{"compound": "K5NO6H4", "space_group": "P1, #1", "method": "HSE06+D3", "theoretical energy gap [eV]": 2.8}
{"compound": "BaHgS2", "space_group": "Pmc21", "method": "r²SCAN+rVV10", "static dielectric constant": 15}
{"compound": "InBaKBr4", "space_group": "Cc, #9", "method": "G0W0 with spin-orbit coupling", "theoretical energy gap [eV]": 5.1}
{"compound": "half-Heusler BiPdSc", "space_group": "F-43m, #216", "method": "r2SCAN", "total magnetic moment per atom [Bohr magnetons per atom]": 0.0}